r2SCAN+rVV10 predicts that the reaction H2S → SH* + H* (dissociative adsorption) on unterminated amorphous InGaZnO4 (1.16 nm² cell) (remark: one patch of a glass that a learned potential made) has a length of the new H-O bond in the product of 0.96 Å and a length of the new S-Zn bond in the product of 2.33 Å.
RPBE-D3//r2SCAN+rVV10 gives HCOOH on am-SiO2 with a surface Si-CH3 concentration of 4.1×10¹⁴ cm⁻² (coverage 0.69 per nm², reacted: C2H5O2 (with CH3 from the surface, on Si)) (remark: not checked against measurements; one small patch, and a learned potential made the glass; other products may be lower) a reactive adsorption energy from the gas (negative if exothermic) of -0.80 eV.